DFT results

1. SiH3SiH2 adsorbate on Rh(111) predosed with 1.3 hfac per square nanometre, 1.57 nm² cell, hfac: hexafluoroacetylacetonate: rev-vdW-DF2 shortest bond from adsorbate Si to surface Rh 2.28 Å, shortest bond from adsorbate H to surface Rh 1.62 Å, longest Si-H bond length within the adsorbate 1.88 Å, Si-Si bond length within the adsorbate 2.35 Å